Simulation summary

## gas-phase reaction Hf(CH3O)(MeCp)2(CH3) + cyclo[OSiH2OSiH2OSiH2] → Hf(OSiH2OSiH2OSiH2CH3)(CH3O)(MeCp)2, second reactant: a molecular model of a siloxane ring of three Si; surface modeled: silica
transition-state theory with Eckart tunneling on ωB97M-V//ωB97X-D3(BJ) results
remark: not checked against measurements; part of the path wasn't followed, so the barrier may be higher
log10 k at 100 °C (high-pressure limit, k in cm³ molecule⁻¹ s⁻¹): -29.1
log10 k at 200 °C (high-pressure limit, k in cm³ molecule⁻¹ s⁻¹): -26.5
log10 k at 300 °C (high-pressure limit, k in cm³ molecule⁻¹ s⁻¹): -24.7
log10 k at 400 °C (high-pressure limit, k in cm³ molecule⁻¹ s⁻¹): -23.5

## gas-phase ligand exchange Cu(acac)2 + SiH(CH3)3 → CuH(acac) + Si(CH3)3(OC(CH3)(CHC(CH3)(O))), acac: acetylacetonate
transition-state theory with Eckart tunneling on PBE0-D3(BJ)//ωB97X-D3(BJ) results
remark: not checked against measurements
log10 k at 100 °C (high-pressure limit, k in cm³ molecule⁻¹ s⁻¹): -28.4
log10 k at 200 °C (high-pressure limit, k in cm³ molecule⁻¹ s⁻¹): -25.7
log10 k at 300 °C (high-pressure limit, k in cm³ molecule⁻¹ s⁻¹): -23.8
log10 k at 400 °C (high-pressure limit, k in cm³ molecule⁻¹ s⁻¹): -22.5

## bimolecular gas-phase addition step HI + RuOF4 → Ru(OH)F4I
transition-state theory with Eckart tunneling on PW6B95-D3(BJ)//ωB97X-D3(BJ) results
remark: not checked against measurements; spin-contaminated; needs a change of spin, so may be far slower; may be far slower at low pressure; a path in another spin may be far faster
log10 k (k in cm³ molecule⁻¹ s⁻¹, 100 °C, singlet path, high-pressure limit): -28.8
log10 k (k in cm³ molecule⁻¹ s⁻¹, 200 °C, singlet path, high-pressure limit): -25.6
log10 k (k in cm³ molecule⁻¹ s⁻¹, 300 °C, singlet path, high-pressure limit): -23.4
log10 k (k in cm³ molecule⁻¹ s⁻¹, 400 °C, singlet path, high-pressure limit): -21.8

## gas-phase abstraction Si(CH3)3(N(CH3)2) + O → Si(CH2)(CH3)2(N(CH3)2) + OH
transition-state theory with Eckart tunneling on PBE0-D3(BJ)//ωB97X-D3(BJ) results
log10 k at 100 °C (high-pressure limit, k in cm³ molecule⁻¹ s⁻¹): -11.7
log10 k at 200 °C (high-pressure limit, k in cm³ molecule⁻¹ s⁻¹): -11.8
log10 k at 300 °C (high-pressure limit, k in cm³ molecule⁻¹ s⁻¹): -11.9
log10 k at 400 °C (high-pressure limit, k in cm³ molecule⁻¹ s⁻¹): -11.9

## gas-phase proton-transfer reaction MoOCl3 + HCOOH → MoO(HCOO)Cl2 + HCl
transition-state theory with Eckart tunneling on ωB97M-V//ωB97X-D3(BJ) results
remark: this method missed its lab check on rates; overstated, as the saddle lies below the reactants
log10 k at 100 °C (high-pressure limit, k in cm³ molecule⁻¹ s⁻¹): -14.5
log10 k at 200 °C (high-pressure limit, k in cm³ molecule⁻¹ s⁻¹): -14.6
log10 k at 300 °C (high-pressure limit, k in cm³ molecule⁻¹ s⁻¹): -14.7
log10 k at 400 °C (high-pressure limit, k in cm³ molecule⁻¹ s⁻¹): -14.7

## the gas-phase protolysis Ta(CH3)2Cl3 + HCl → Ta(CH3)Cl4 + CH4
transition-state theory with Eckart tunneling on PBE0-D3(BJ)//ωB97X-D3(BJ) results
remark: the same calculation in ωB97M-V missed its lab check on rates
log10 k at 100 °C (high-pressure limit, k in cm³ molecule⁻¹ s⁻¹): -17.2
log10 k at 200 °C (high-pressure limit, k in cm³ molecule⁻¹ s⁻¹): -16.4
log10 k at 300 °C (high-pressure limit, k in cm³ molecule⁻¹ s⁻¹): -15.9
log10 k at 400 °C (high-pressure limit, k in cm³ molecule⁻¹ s⁻¹): -15.5

## gas-phase proton-transfer reaction BCl3 + (CH3)3CNH2 → BCl2NHC(CH3)3 + HCl
transition-state theory with Eckart tunneling on r²SCAN-D4//ωB97X-D3(BJ) results
remark: the same calculation in ωB97M-V missed its lab check on rates
log10 k at 100 °C (high-pressure limit, k in cm³ molecule⁻¹ s⁻¹): -14.2
log10 k at 200 °C (high-pressure limit, k in cm³ molecule⁻¹ s⁻¹): -14.3
log10 k at 300 °C (high-pressure limit, k in cm³ molecule⁻¹ s⁻¹): -14.4
log10 k at 400 °C (high-pressure limit, k in cm³ molecule⁻¹ s⁻¹): -14.4

## gas-phase proton-transfer reaction Sn(CH3)F3 + HF → SnF4 + CH4
transition-state theory with Eckart tunneling on ωB97M-V//ωB97X-D3(BJ) results
remark: this method missed its lab check on rates
log10 k at 100 °C (high-pressure limit, k in cm³ molecule⁻¹ s⁻¹): -30.1
log10 k at 200 °C (high-pressure limit, k in cm³ molecule⁻¹ s⁻¹): -26.6
log10 k at 300 °C (high-pressure limit, k in cm³ molecule⁻¹ s⁻¹): -24.3
log10 k at 400 °C (high-pressure limit, k in cm³ molecule⁻¹ s⁻¹): -22.6

## gas-phase proton-transfer reaction SnH3Cl + H2 → SnH4 + HCl
transition-state theory with Eckart tunneling on PBE0-D3(BJ)//ωB97X-D3(BJ) results
remark: the same calculation in ωB97M-V missed its lab check on rates
log10 k at 100 °C (high-pressure limit, k in cm³ molecule⁻¹ s⁻¹): -35.9
log10 k at 200 °C (high-pressure limit, k in cm³ molecule⁻¹ s⁻¹): -30.8
log10 k at 300 °C (high-pressure limit, k in cm³ molecule⁻¹ s⁻¹): -27.3
log10 k at 400 °C (high-pressure limit, k in cm³ molecule⁻¹ s⁻¹): -24.9

## VOCl3 + SiH3N(CH3)2 → VO(N(CH3)2)Cl2 + SiH3Cl (ligand exchange, gas phase)
transition-state theory with Eckart tunneling on PBE0-D3(BJ)//ωB97X-D3(BJ) results
remark: not checked against measurements
log10 k at 100 °C (high-pressure limit, k in cm³ molecule⁻¹ s⁻¹): -19.2
log10 k at 200 °C (high-pressure limit, k in cm³ molecule⁻¹ s⁻¹): -18.6
log10 k at 300 °C (high-pressure limit, k in cm³ molecule⁻¹ s⁻¹): -18.1
log10 k at 400 °C (high-pressure limit, k in cm³ molecule⁻¹ s⁻¹): -17.8

## gas-phase proton-transfer reaction MoOCl4 + CH3CH2OH → MoO(CH3CH2O)Cl3 + HCl
transition-state theory with Eckart tunneling on r²SCAN-D4//ωB97X-D3(BJ) results
remark: the same calculation in ωB97M-V missed its lab check on rates
log10 k at 100 °C (high-pressure limit, k in cm³ molecule⁻¹ s⁻¹): -13.4
log10 k at 200 °C (high-pressure limit, k in cm³ molecule⁻¹ s⁻¹): -13.7
log10 k at 300 °C (high-pressure limit, k in cm³ molecule⁻¹ s⁻¹): -13.9
log10 k at 400 °C (high-pressure limit, k in cm³ molecule⁻¹ s⁻¹): -14.0

## the gas-phase abstraction Rh(MeCp)(chd) + O → Rh(cyclo[C(CH2)CHCHCHCH])(chd) + OH, chd: 1,3-cyclohexadiene
transition-state theory with Eckart tunneling on PBE0-D3(BJ)//ωB97X-D3(BJ) results
remark: not checked against measurements; in ωB97M-V at 300 °C it's limited by collisions, so only an upper bound; a far lower saddle may exist; overstated, as the saddle lies below the reactants; the pair may be trapped as a complex
log10 k at 100 °C (high-pressure limit, k in cm³ molecule⁻¹ s⁻¹): -9.2
log10 k at 200 °C (high-pressure limit, k in cm³ molecule⁻¹ s⁻¹): -9.2
log10 k at 300 °C (high-pressure limit, k in cm³ molecule⁻¹ s⁻¹): -9.2
log10 k at 400 °C (high-pressure limit, k in cm³ molecule⁻¹ s⁻¹): -9.1

## Sn(CH2)(CH3)3 + CHF3 abstraction channel of the gas-phase Sn(CH3)4 + CF3 reaction
transition-state theory with Eckart tunneling on PBE0-D3(BJ)//ωB97X-D3(BJ) results
log10 k at 100 °C (high-pressure limit, k in cm³ molecule⁻¹ s⁻¹): -16.3
log10 k at 200 °C (high-pressure limit, k in cm³ molecule⁻¹ s⁻¹): -15.8
log10 k at 300 °C (high-pressure limit, k in cm³ molecule⁻¹ s⁻¹): -15.4
log10 k at 400 °C (high-pressure limit, k in cm³ molecule⁻¹ s⁻¹): -15.1

## gas-phase reaction Rh(hfac)(CO) + CH4 → RhH(hfac)(CH3)(CO), hfac: hexafluoroacetylacetonate
transition-state theory with Eckart tunneling on ωB97M-V//ωB97X-D3(BJ) results
remark: this method missed its lab check on rates; overstated, as the saddle lies below the reactants; may be far slower at low pressure
log10 k at 100 °C (high-pressure limit, k in cm³ molecule⁻¹ s⁻¹): -10.4
log10 k at 200 °C (high-pressure limit, k in cm³ molecule⁻¹ s⁻¹): -10.9
log10 k at 300 °C (high-pressure limit, k in cm³ molecule⁻¹ s⁻¹): -11.2
log10 k at 400 °C (high-pressure limit, k in cm³ molecule⁻¹ s⁻¹): -11.4

## the gas-phase protolysis BCl2OCH3 + CH3OH → BCl(OCH3)2 + HCl
transition-state theory with Eckart tunneling on r²SCAN-D4//ωB97X-D3(BJ) results
remark: the same calculation in ωB97M-V missed its lab check on rates
log10 k at 100 °C (high-pressure limit, k in cm³ molecule⁻¹ s⁻¹): -16.5
log10 k at 200 °C (high-pressure limit, k in cm³ molecule⁻¹ s⁻¹): -16.2
log10 k at 300 °C (high-pressure limit, k in cm³ molecule⁻¹ s⁻¹): -15.9
log10 k at 400 °C (high-pressure limit, k in cm³ molecule⁻¹ s⁻¹): -15.6

## gas-phase abstraction ScCp2Cl + SiCl3 → ScCp2 + SiCl4
transition-state theory with Eckart tunneling on ωB97M-V//ωB97X-D3(BJ) results
remark: not checked against measurements; in ωB97M-V at 300 °C it's limited by the products' separation, so only an upper bound; overstated, as the saddle lies below the reactants
log10 k at 100 °C (high-pressure limit, k in cm³ molecule⁻¹ s⁻¹): -12.9
log10 k at 200 °C (high-pressure limit, k in cm³ molecule⁻¹ s⁻¹): -12.5
log10 k at 300 °C (high-pressure limit, k in cm³ molecule⁻¹ s⁻¹): -12.4
log10 k at 400 °C (high-pressure limit, k in cm³ molecule⁻¹ s⁻¹): -12.6

## vapor-phase protonolysis of Sb(N(CH3)2)3 with CH3OH, yielding Sb(N(CH3)2)2(CH3O) + HN(CH3)2
transition-state theory with Eckart tunneling on ωB97M-V//ωB97X-D3(BJ) results
remark: this method missed its lab check on rates
log10 k at 100 °C (high-pressure limit, k in cm³ molecule⁻¹ s⁻¹): -16.7
log10 k at 200 °C (high-pressure limit, k in cm³ molecule⁻¹ s⁻¹): -16.3
log10 k at 300 °C (high-pressure limit, k in cm³ molecule⁻¹ s⁻¹): -16.0
log10 k at 400 °C (high-pressure limit, k in cm³ molecule⁻¹ s⁻¹): -15.7

## gas-phase ligand exchange TaH3Cp2 + SiH2Cl2 → TaH2Cp2Cl + SiH3Cl
transition-state theory with Eckart tunneling on PW6B95-D3(BJ)//ωB97X-D3(BJ) results
remark: not checked against measurements; part of the path wasn't followed, so the barrier may be higher
log10 k at 100 °C (high-pressure limit, k in cm³ molecule⁻¹ s⁻¹): -23.6
log10 k at 200 °C (high-pressure limit, k in cm³ molecule⁻¹ s⁻¹): -21.8
log10 k at 300 °C (high-pressure limit, k in cm³ molecule⁻¹ s⁻¹): -20.5
log10 k at 400 °C (high-pressure limit, k in cm³ molecule⁻¹ s⁻¹): -19.6

## gas-phase abstraction reaction between Co(acac)2 and NH2 producing Co(CH3C(O)CHC(CH2)O)(acac) plus NH3, acac: acetylacetonate
transition-state theory with Eckart tunneling on ωB97M-V//ωB97X-D3(BJ) results
remark: not checked against measurements
log10 k at 100 °C (high-pressure limit, k in cm³ molecule⁻¹ s⁻¹): -16.3
log10 k at 200 °C (high-pressure limit, k in cm³ molecule⁻¹ s⁻¹): -15.7
log10 k at 300 °C (high-pressure limit, k in cm³ molecule⁻¹ s⁻¹): -15.2
log10 k at 400 °C (high-pressure limit, k in cm³ molecule⁻¹ s⁻¹): -14.9

## the gas-phase ligand exchange Ta((CH3)3CN)(N(CH3)2)3 + Al(CH3)3 → Ta((CH3)3CN)(N(CH3)2)2(CH3) + Al(N(CH3)2)(CH3)2
transition-state theory with Eckart tunneling on PBE0-D3(BJ)//ωB97X-D3(BJ) results
remark: not checked against measurements; overstated, as the saddle lies below the reactants; the pair may be trapped as a complex
log10 k at 100 °C (high-pressure limit, k in cm³ molecule⁻¹ s⁻¹): -15.3
log10 k at 200 °C (high-pressure limit, k in cm³ molecule⁻¹ s⁻¹): -15.7
log10 k at 300 °C (high-pressure limit, k in cm³ molecule⁻¹ s⁻¹): -15.9
log10 k at 400 °C (high-pressure limit, k in cm³ molecule⁻¹ s⁻¹): -16.0

## gas-phase proton-transfer reaction Ta(CH3)3Cl2 + PH3 → Ta(CH3)3(PH2)Cl + HCl
transition-state theory with Eckart tunneling on CCSD(T)//ωB97X-D3(BJ) results
remark: the same calculation in ωB97M-V missed its lab check on rates; its basis overbinds saddles with such heavy atoms, so the barrier is probably too low
log10 k at 100 °C (high-pressure limit, k in cm³ molecule⁻¹ s⁻¹): -34.2
log10 k at 200 °C (high-pressure limit, k in cm³ molecule⁻¹ s⁻¹): -29.8
log10 k at 300 °C (high-pressure limit, k in cm³ molecule⁻¹ s⁻¹): -26.8
log10 k at 400 °C (high-pressure limit, k in cm³ molecule⁻¹ s⁻¹): -24.7

## gas-phase proton-transfer reaction SiCl(CH3)(OH)2 + H2O → SiCl(OH)3 + CH4
transition-state theory with Eckart tunneling on PW6B95-D3(BJ)//ωB97X-D3(BJ) results
remark: the same calculation in ωB97M-V missed its lab check on rates; a lower saddle may exist
log10 k at 100 °C (high-pressure limit, k in cm³ molecule⁻¹ s⁻¹): -36.6
log10 k at 200 °C (high-pressure limit, k in cm³ molecule⁻¹ s⁻¹): -32.1
log10 k at 300 °C (high-pressure limit, k in cm³ molecule⁻¹ s⁻¹): -29.1
log10 k at 400 °C (high-pressure limit, k in cm³ molecule⁻¹ s⁻¹): -27.0

## homogeneous gas reaction in which AlH(CH3)2 and SiH(CH3)3 swap ligands to yield AlH2(CH3) and Si(CH3)4
transition-state theory with Eckart tunneling on ωB97M-V//ωB97X-D3(BJ) results
remark: not checked against measurements
log10 k at 100 °C (high-pressure limit, k in cm³ molecule⁻¹ s⁻¹): -28.4
log10 k at 200 °C (high-pressure limit, k in cm³ molecule⁻¹ s⁻¹): -25.6
log10 k at 300 °C (high-pressure limit, k in cm³ molecule⁻¹ s⁻¹): -23.7
log10 k at 400 °C (high-pressure limit, k in cm³ molecule⁻¹ s⁻¹): -22.4

## the gas-phase protolysis ScCp2Cl + HCOOH → Sc(HCOO)CpCl + CpH
transition-state theory with Eckart tunneling on PW6B95-D3(BJ)//ωB97X-D3(BJ) results
remark: the same calculation in ωB97M-V missed its lab check on rates; overstated, as the saddle lies below the reactants
log10 k at 100 °C (high-pressure limit, k in cm³ molecule⁻¹ s⁻¹): -14.1
log10 k at 200 °C (high-pressure limit, k in cm³ molecule⁻¹ s⁻¹): -14.4
log10 k at 300 °C (high-pressure limit, k in cm³ molecule⁻¹ s⁻¹): -14.6
log10 k at 400 °C (high-pressure limit, k in cm³ molecule⁻¹ s⁻¹): -14.6

## homogeneous gas reaction in which RhCl(PF3)2 and SiH(CH3)3 swap ligands to yield RhH(PF3)2 and SiCl(CH3)3
transition-state theory with Eckart tunneling on ωB97M-V//ωB97X-D3(BJ) results
remark: not checked against measurements; one step's saddle wasn't found in DFT; overstated, as the saddle lies below the reactants
log10 k at 100 °C (high-pressure limit, k in cm³ molecule⁻¹ s⁻¹): -9.5
log10 k at 200 °C (high-pressure limit, k in cm³ molecule⁻¹ s⁻¹): -9.6
log10 k at 300 °C (high-pressure limit, k in cm³ molecule⁻¹ s⁻¹): -10.2
log10 k at 400 °C (high-pressure limit, k in cm³ molecule⁻¹ s⁻¹): -10.9

## gas-phase reaction Ir(hfac)(CO)2 + H2O → IrH(hfac)(OH)(CO)2, hfac: hexafluoroacetylacetonate
transition-state theory with Eckart tunneling on ωB97M-V//ωB97X-D3(BJ) results
remark: this method missed its lab check on rates; may be far slower at low pressure
log10 k at 100 °C (high-pressure limit, k in cm³ molecule⁻¹ s⁻¹): -35.0
log10 k at 200 °C (high-pressure limit, k in cm³ molecule⁻¹ s⁻¹): -30.5
log10 k at 300 °C (high-pressure limit, k in cm³ molecule⁻¹ s⁻¹): -27.5
log10 k at 400 °C (high-pressure limit, k in cm³ molecule⁻¹ s⁻¹): -25.4

## the gas-phase abstraction Rh(EtCp)(chd) + Br → Rh(cyclo[CH2CHCHCHCHCH])(EtCp) + HBr, chd: 1,3-cyclohexadiene
transition-state theory with Eckart tunneling on PW6B95-D3(BJ)//ωB97X-D3(BJ) results
remark: not checked against measurements; overstated, as the saddle lies below the reactants
log10 k at 100 °C (high-pressure limit, k in cm³ molecule⁻¹ s⁻¹): -9.6
log10 k at 200 °C (high-pressure limit, k in cm³ molecule⁻¹ s⁻¹): -9.6
log10 k at 300 °C (high-pressure limit, k in cm³ molecule⁻¹ s⁻¹): -9.8
log10 k at 400 °C (high-pressure limit, k in cm³ molecule⁻¹ s⁻¹): -10.1

## SiHI2 + NH3 abstraction channel of the gas-phase SiH2I2 + NH2 reaction
transition-state theory with Eckart tunneling on CCSD(T)//ωB97X-D3(BJ) results
remark: this method's rates of abstraction were about tenfold off measurements; its basis overbinds saddles with such heavy atoms, so the barrier is probably too low
log10 k at 100 °C (high-pressure limit, k in cm³ molecule⁻¹ s⁻¹): -14.6
log10 k at 200 °C (high-pressure limit, k in cm³ molecule⁻¹ s⁻¹): -14.2
log10 k at 300 °C (high-pressure limit, k in cm³ molecule⁻¹ s⁻¹): -13.9
log10 k at 400 °C (high-pressure limit, k in cm³ molecule⁻¹ s⁻¹): -13.7

## the gas-phase reaction Hf(CH3)2Cp2 + HOSiH2OSiH2OH → Hf(OSiH2OSiH2OH)(CH3)2Cp + CpH, path: direct proton transfer from the second OH; second reactant: a molecular model of a pair of neighbouring silanols; surface modeled: silica
transition-state theory with Eckart tunneling on PBE0-D3(BJ)//ωB97X-D3(BJ) results
remark: not checked against measurements; part of the path wasn't followed, so the barrier may be higher
log10 k at 100 °C (high-pressure limit, k in cm³ molecule⁻¹ s⁻¹): -23.0
log10 k at 200 °C (high-pressure limit, k in cm³ molecule⁻¹ s⁻¹): -21.9
log10 k at 300 °C (high-pressure limit, k in cm³ molecule⁻¹ s⁻¹): -21.2
log10 k at 400 °C (high-pressure limit, k in cm³ molecule⁻¹ s⁻¹): -20.6

## the gas-phase ligand exchange SiHCl(CH3)2 + Al(CH3)3 → SiH(CH3)3 + Al(CH3)2Cl
transition-state theory with Eckart tunneling on r²SCAN-D4//ωB97X-D3(BJ) results
remark: not checked against measurements
log10 k at 100 °C (high-pressure limit, k in cm³ molecule⁻¹ s⁻¹): -25.9
log10 k at 200 °C (high-pressure limit, k in cm³ molecule⁻¹ s⁻¹): -23.6
log10 k at 300 °C (high-pressure limit, k in cm³ molecule⁻¹ s⁻¹): -22.1
log10 k at 400 °C (high-pressure limit, k in cm³ molecule⁻¹ s⁻¹): -21.0

## gas-phase abstraction MoH2(EtCp)2 + NH2 → MoH(EtCp)2 + NH3
transition-state theory with Eckart tunneling on ωB97M-V//ωB97X-D3(BJ) results
remark: not checked against measurements; overstated, as the saddle lies below the reactants
log10 k at 100 °C (high-pressure limit, k in cm³ molecule⁻¹ s⁻¹): -12.2
log10 k at 200 °C (high-pressure limit, k in cm³ molecule⁻¹ s⁻¹): -12.4
log10 k at 300 °C (high-pressure limit, k in cm³ molecule⁻¹ s⁻¹): -12.5
log10 k at 400 °C (high-pressure limit, k in cm³ molecule⁻¹ s⁻¹): -12.5

## the gas-phase abstraction Co(tmeda)Cl2 + NH2 → Co(CH3N(CH2)CH2CH2N(CH3)CH3)Cl2 + NH3, tmeda: tetramethylethylenediamine
transition-state theory with Eckart tunneling on r²SCAN-D4//ωB97X-D3(BJ) results
remark: not checked against measurements
log10 k at 100 °C (high-pressure limit, k in cm³ molecule⁻¹ s⁻¹): -15.8
log10 k at 200 °C (high-pressure limit, k in cm³ molecule⁻¹ s⁻¹): -15.7
log10 k at 300 °C (high-pressure limit, k in cm³ molecule⁻¹ s⁻¹): -15.6
log10 k at 400 °C (high-pressure limit, k in cm³ molecule⁻¹ s⁻¹): -15.5